First-principles data

Q: What does r²SCAN+rVV10 give for a single Zn adatom on Al(110)?
A: The minimum adatom–Al distance at the TS of the lowest-barrier hop is 2.48 Å, the adatom z coordinate at the saddle point of the easiest hop, with the clean surface's topmost atom at z = 0 is 1.41 Å, the Bader charge in the transition state (TS) of the easiest hop is -0.51 e and the unsigned Hirshfeld spin moment of the adatom in the transition state for the easiest hop is 0.00 μ_B.

Task: estimate the TASK on r²SCAN+rVV10 geometries result for a shorted capacitor of polar (Pca21) Hf0.5Zr0.5O2 (111) between Rh(111) electrodes (6 cation planes thick, ordered alloy, fcc Rh strained to fit the film, abrupt single-domain model, polarization counted from cubic fluorite, with 1/2 F added for each outermost cation at its top interface, polarized away from the top interface) (remark: not checked against measurements).
Answer: shift in the top-electrode electron injection barrier, referenced to the stoichiometric interface 0.02 eV

Task: estimate the r2SCAN result for a gallium dopant on a silicon site adjacent to a vacancy on the carbon sublattice in 4H-SiC [P63mc, no. 186] (ground-state structure at each charge state q) (remark: not checked against measurements).
Answer: minimum principal component of the elastic dipole tensor, charge state +1, Fermi level at the valence band maximum (positive for expansion) 0.7 eV, elastic dipole P_mid (intermediate eigenvalue, positive for outward expansion of the crystal), charge +1, E_F = VBM 3.6 eV and largest principal value of the elastic dipole tensor in charge state +1 with the Fermi level at the VBM (positive for lattice expansion) 5.0 eV

Q: What does r²SCAN+rVV10 give for the reaction O-SnMe3* + H2O → O-SnMe2(OH)* + CH4 (co-reactant's ligand exchange; following O-H* + SnMe4 → O-SnMe3* + CH4; the grafted Sn is bonded to one O of the surface) on bixbyite-structure In2O3(111) surface hydroxylated with 3.4 bridge-bonded OH per nm² (1.78 nm² supercell) (remark: not checked against measurements)?
A: The adsorption energy prior to reaction, negative for binding is -1.10 eV, the E(separated products) − E(separated reactants) is -0.77 eV, the energy of the separated products relative to the separated reactants, at the best site found is -1.13 eV, the reaction energy ΔE, separated reactants → adsorbed products (before desorption) is -1.08 eV and the desorption energy of the gas-phase product is 0.31 eV.

Task: estimate the harmonic transition-state theory on rev-vdW-DF2 result for the reaction Ru(dmpd)2* + O* → Ru(CH3C(CH)CHC(CH2)CH3)(dmpd)* + OH* on Ru(0001) precovered with 5.0 O per nm² (1.59 nm² cell, dmpd: 2,4-dimethylpentadienyl) (remark: this method missed its lab check on clean surfaces' barriers; may be too fast, as any rise to the separated fragments isn't counted).
Answer: log10 of the forward rate coefficient in s⁻¹ per surface site at 200 °C, for unit coverages of the reactants 1.8, log10 of the forward rate coefficient in s⁻¹ per surface site at 300 °C, for unit coverages of the reactants 3.8 and log10 of the forward rate coefficient in s⁻¹ per surface site at 400 °C, for unit coverages of the reactants 5.2

Q: What does ωB97M-V/C-PCM//B3LYP-D4 give for Sn-O bond scission in SnF3-OSi(OH)3 (Sn silicate cluster model) by aqueous HF in the presence of H3O⁺ (3 additional explicit water molecules, 1 M preassociated etchant, incoming ligand binds to the metal first) (remark: this method missed its lab check; in ωB97M-V/SMD it lies below a neighboring minimum, so is no barrier from that side; includes the metal's uptake of water; the metal may hold too few waters; forms with a further bridge, which can be much lower, were left out)?
A: The Gibbs free energy of the second transition state (H transfer) relative to the separated reactants at 25 °C is -94.7 kJ mol⁻¹.

Q: What does r²SCAN ΔSCF give for an In atom (with a share of the trapped electrons; neighbours O at 2.21, 2.26, 2.34 and 2.54 Å; nearest metal Ga at 3.19 Å; 1.75 Å from the defect) at an O vacancy (charge 0; the missing O was bonded to 1 In, 1 Ga and 1 Zn; nearest metals In at 1.8 Å, Ga at 2.5 Å, Zn at 2.6 Å, Zn at 2.7 Å and In at 3.3 Å) in amorphous In-Ga-Zn oxide (In:Ga:Zn = 3:2:1) (remark: not checked against measurements; a learned potential made the glass; it may ionize in a larger cell)?
A: The ΔE_B(In 3d) with respect to the pristine-film In average is -0.89 eV.

Q: What does r²SCAN on r²SCAN+rVV10 geometries give for one Ar atom in a-Na2Si2O5 (at one cell's bottleneck, in a ring of 2 Na, 4 Si and 6 O atoms, centred 2.14 Å from the nearest atom of the undisturbed glass, closest contact Ar to O 2.58 Å) (remark: not checked against measurements; a learned potential made the glass)?
A: The bottleneck energy of the easiest permeation path through the glass, relative to the permeant in vacuum is 1.89 eV and the diffusion energy barrier ΔE_diff (top of the easiest pathway through the glass, with the lowest-energy site as zero) is 1.94 eV.

Task: estimate the harmonic transition-state theory on RPBE//rev-vdW-DF2 result for the reaction Ni(iPr-amd)2* + H* → Ni(iPr-amd)* + HiPr-amd* on Si-terminated NiSi2(111) (HiPr-amd: N,N'-diisopropylacetamidine, iPr-amd: N,N'-diisopropylacetamidinate) (remark: the path may rise further; only an estimate, as no saddle converged).
Answer: log10 of the forward rate coefficient in s⁻¹ per surface site at 200 °C, for unit coverages of the reactants -6.5, log10 of the forward rate coefficient in s⁻¹ per surface site at 300 °C, for unit coverages of the reactants -3.2, log10 of the forward rate coefficient in s⁻¹ per surface site at 400 °C, for unit coverages of the reactants -0.8 and log₁₀(k_−1/s⁻¹), reverse step, per site with θ = 1 for each reacting adsorbate, T = 300 °C -23.5

Task: estimate the r²SCAN ΔSCF on r²SCAN+rVV10 geometries result for a Cl atom (in Cl5Si2; bonded to Si; accepting an H bond from O; one of 4 alike) of the adsorbed product of the step O-H* + Si2Cl6 → O-Si(SiCl3)Cl2* + HCl (SiCl3 = trichlorosilyl) on hydroxyl-terminated hexagonal La2O3(0001) with a surface OH density of 10.0 nm⁻² (surface coverage 0.83 nm⁻²) (remark: not checked against measurements; one of several forms of this termination; the surface is metastable, as it has a lower form; the product may have lower forms; a little less sure, as it converged slowly).
Answer: E_B(Cl 2p3/2) − E_B(Cl 2p3/2, Cl bonded to Si in Si2Cl6 gas) -3.35 eV and Cl 2p3/2 BE shift due to final-state effects, referenced to Cl bound to Si in Si2Cl6 vapor -1.05 eV

Task: estimate the PBE0-D3(BJ)/SMD//B3LYP-D4 result for Sc-O bond scission in Sc(OH)2(H2O)-OSi(OH)3 (Sc silicate cluster model) by aqueous HF in the presence of H3O⁺ (3 additional explicit water molecules, 1 M preassociated etchant, incoming ligand binds to the metal first) (remark: this method missed its lab check; includes the metal's uptake of water; the metal may hold too few waters; forms with a further bridge, which can be much lower, were left out).
Answer: Gibbs free energy of association of the separated reactants into the reactant complex at 25 °C -113.3 kJ mol⁻¹, Gibbs free energy change at 25 °C from the separated reactants to transition state 1 (Sc-F bond-forming step) -80.2 kJ mol⁻¹, Gibbs free energy of the first intermediate (bond intact, new non-water ligand on the metal) relative to the separated reactants at 25 °C -137.3 kJ mol⁻¹, G_rel of the 2nd TS (2 H transfers, T = 25 °C, zero at isolated reactants) -102.3 kJ mol⁻¹, free energy of intermediate 2, with the bond unbroken and a new non-aqua ligand on the metal centre, relative to the isolated reactants at 25 °C -111.8 kJ mol⁻¹ and G(TS3, Sc-O breaking) − ΣG(isolated reactants) at 25 °C -82.9 kJ mol⁻¹

Task: estimate the r2SCAN result for AlAs [F-43m] (in tension along [210], other stresses relaxed).
Answer: min. Al-As distance at max. stress (neighbors defined at zero strain) 2.45 Å and longest Al-As distance at maximum stress among pairs that are neighbours in the undeformed lattice 2.74 Å

Q: What does r2SCAN give for a Zn atom (bonded to 3 O; to 4 O without the defect; 1.63 Å from the defect) at an O vacancy (charge 0; the missing O was bonded to 2 In and 1 Zn; nearest metals Zn at 1.6 Å, In at 1.7 Å, In at 1.8 Å, In at 3.3 Å and Zn at 3.6 Å) in amorphous In-Zn mixed oxide with a molar In-to-Zn ratio of 1:2 (remark: not checked against measurements; a learned potential made the glass; with the core hole its sign may differ)?
A: The initial-state Zn 1s core-level binding energy shift relative to the Zn average in the defect-free film is 0.82 eV and the initial-state contribution to the Zn 1s binding energy shift, referenced to the same atom with no defect present is 1.26 eV.

Task: estimate the optB88-vdW//rev-vdW-DF2 result for H2O* → OH* + H* on Ir(211) with 1.6 hfac ligands per nm² preadsorbed (1.82 nm² cell, hfac: hexafluoroacetylacetonate) (remark: not checked against measurements).
Answer: ΔE_rxn (species adsorbed separately) -0.34 eV

Task: estimate the rev-vdW-DF2 on r²SCAN+rVV10 geometries result for the reaction Ta-N + H2S → Ta-SH + H-N of one molecule with one Ta-N bond in a-Ta3N5 (mean value for 2 representative bonds) (remark: the same calculation in r2SCAN+rVV10 missed its lab check on reaction energies; a learned potential made the glass; the search is unsure in glasses with a metal; many such bonds gave no path; at some sites the attacked bond doesn't fully break; at some sites it includes a lasting rearrangement of the glass).
Answer: ΔE_r with respect to the isolated gas molecule and the empty glass host (exothermic if < 0) 0.64 eV

Q: What does r²SCAN ΔSCF on HSE06 geometries give for an In atom (bonded to 1 H at 1.83 Å and 4 O at 2.02 to 2.19 Å; bonded to the added H; 1.3 Å into the amorphous In3GaZn2O8 from the interface) at an O vacancy with added 2 H (charge +2; 1.3 Å into the amorphous In3GaZn2O8 from the interface) in a stack of a-HfO2-coated a-In3GaZn2O8 (remark: atoms' shifts narrowly missed their lab check; one small model of the interface)?
A: The E_B − ⟨E_B⟩ for In 3d (average taken inside the amorphous In3GaZn2O8 without the defect) is 0.47 eV.

Task: estimate the HSE06 result for a Ga-site vacancy with H added, near the interface of Al2SiO5 on GaN(0001) (3.5 Å into the GaN from its (0001) gallium-face interface with Al2SiO5 (interface 1)) (remark: one site in one model; the defect moves or rebonds away from this site; includes a wider rearrangement of the stack; an unsure charge correction; not checked against measurements).
Answer: H passivation (binding) energy vs. interstitial H at 5.1 Å depth in GaN, E_F − E_VBM = 0 in GaN, positive if bound 0.92 eV and binding energy (positive if bound) relative to interstitial H 5.1 Å into the GaN, Fermi level at mid-gap of GaN 2.63 eV

Task: estimate the ωB97M-V/SMD//B3LYP-D4 result for Zn-Se bond oxidation in an aqueous medium with Br2 as the oxidizing agent (ZnSe represented by a Zn(OH)(H2O)2-SeH cluster) (1 M etchant, +3 explicit H2O, multi-step oxidation) (remark: this method missed its lab check; the metal has fewer neighbors than in many solids, so may react far more easily than its film; the metal may hold too few waters; ωB97M-V's barriers on metals are below measured ones).
Answer: Gibbs energy of activation at 25 °C taken as the largest increase from the reactants or any preceding minimum 11.3 kJ mol⁻¹ and common logarithm of the transition-state theory (TST) rate per bond per second in 1 molar etchant at 25 °C 10.8

Q: What does HSE06 on r²SCAN geometries give for interstitial copper at the 30° Shockley partial with an cadmium core in CdTe [F-43m, no. 216] (Burgers vector 1/6⟨112⟩, line along ⟨110⟩, glide plane (111), core structure: glide set, unreconstructed, one defect per 18.5 Å of line) (remark: the same calculation in r2SCAN missed its lab check in Si; includes the potential of a charged line, which depends on the cell)?
A: The binding energy to the dislocation in charge state +1 (positive = attractive) is 0.07 eV.

Task: estimate the rev-vdW-DF2//r²SCAN+rVV10 result for the reaction Mn(NMe3)* + 2 Cl* → Mn vacancy + MnCl2(NMe3)(g) at a top Mn atom (originally bonded to 5 Cl) on (10-14) surface of MnCl2 (1.58 nm² supercell) (remark: not checked against measurements).
Answer: etch product desorption energy 2.26 eV

Q: What does r²SCAN+rVV10 give for Pca2₁ HfO2 with 6.25% Sn on the cation sites ((001)-oriented film at -2% biaxial strain, single Hf30Sn2O64 special quasirandom structure, lowest unconstrained polarization-switching path found for 32 formula units) (remark: not checked against measurements; the path passes a structure below both polar states)?
A: The polarization reversal barrier is 33.7 meV per formula unit.

Task: estimate the r²SCAN+rVV10 result for a free-standing (011) film of 8 cation layers cut from antipolar orthorhombic (Pbca) HfO2 (indexed on a 10.0 × 5.2 × 5.0 Å cell, with 6 H2O taken up on each face per 72 Å² cell) (remark: not checked against measurements).
Answer: formation energy relative to monoclinic P21/c bulk and gas-phase H2O at 0 K -2.3 meV per cation and energy of the parent bulk crystal relative to the bulk monoclinic (P21/c) phase 24.0 meV per cation

Task: estimate the r²SCAN+rVV10 result for the reaction O-Si(SiCl3)(OH)2* + H2O → O-Si(OH)3* + SiHCl3 (co-reactant's ligand exchange; following O-H* + Si2Cl6 → O-Si(SiCl3)Cl2* + HCl and then O-Si(SiCl3)Cl2* + H2O → O-Si(SiCl3)Cl(OH)* + HCl and then O-Si(SiCl3)Cl(OH)* + H2O → O-Si(SiCl3)(OH)2* + HCl; the grafted Si is bonded to one O of the surface; SiCl3 = trichlorosilyl) on α-cristobalite SiO2(101) with 4.9 single silanols per nm² (1.63 nm² cell).
Answer: zero-point correction to the barrier height measured from the adsorbed reactants 0.00 eV, vibrational zero-point contribution to the saddle-point energy relative to the reactants at infinite separation 0.10 eV, zero-point energy correction to the adsorption energy before reaction 0.10 eV and zero-point vibrational energy (ZPVE) correction to the energy of reaction, from separated reactants to separated products 0.03 eV

Task: estimate the PBEsol result for Al diffusion along the coincidence interface of Cu(111) with Si-terminated 3C-SiC(111) (matched at 13:9 surface cells, rotated by 13.9°, SiC strained by -1.4% and -1.4%) (remark: the same calculation in r2SCAN missed its lab check; an idealized interface).
Answer: ΔE_seg (reference: most stable solute site in bulk Cu, negative = segregation favored) 0.04 eV